Calculated properties

* HfO2 on In-terminated InAs(001), model's 48 O atoms bonded to three Hf in the amorphous HfO2 in a stack: PBEsol on HSE06 geometries (remark: atoms' shifts narrowly missed their lab check; one small model of the interface) average initial-state oxygen 1s core-level binding energy shift with respect to the mean line position within the amorphous HfO2 -0.11 eV, initial-state O 1s XPS shift (minimum, referenced to the average peak position inside the amorphous HfO2 film) -0.57 eV, maximum initial-state O 1s binding energy minus the corresponding average inside the amorphous HfO2 0.41 eV
* reaction SiH2I2* → SiH2I* + I* on Si-terminated PtSi(011) (axes b < a < c) precovered with 3.8 CH2CHCH2 per nm², lateral cell area: 1.58 nm²: rev-vdW-DF2 (remark: this method missed its lab check on clean surfaces' barriers; the barrier may be too high, as the path starts above the reactants' lowest state; it binds differently on the clean surface) difference in gas-referenced transition-state energy between the covered and clean surfaces (covered − clean) 0.92 eV